Simulation summary

Crystal & Symmetry & Method & Remark & Mixing energy relative to Bi₄Te₃ and Bi₄Se₃ in the R3̄m structure [meV per atom] \\
\hline
ordered Bi₄Te₀.₅Se₂.₅ & P2/m, No. 10 & DFT-LDA & doubtful: it includes the strain energy of another functional's geometry & 11.28 \\